We ran LDA on a sheet of CdCl2 (bilayer, 180° twist, Cl on top of Cd) and found that its ionization energy is 7.97 eV.
When a sheet of BiSbSeTe2 (2L, parallel, top-layer Te over bottom-layer Se) is calculated with PBE+D3(BJ) (remark: doubtful), the ionization energy is 4.83 eV.